Computed values

Task: estimate the r2SCAN+rVV10 result for the etch step (*O)Si(OH)3 + H2O(g) + NH3(g) → *OH + NH3(g) + Si(OH)4(g) (H2O breaking the last Si-O back bond, with NH3 as the proton's relay; once the site has reacted with 2 H2O) on single-silanol-terminated (101) surface of α-cristobalite SiO2 with a hydroxyl density of 4.9 nm⁻² (1.63 nm² cell).
Answer: length of the new O-H bond in the product 0.97 Å